- BaPdSn in P6₃/mmc, No. 194: DFT (PBEsol) theoretical energy gap 0.00 eV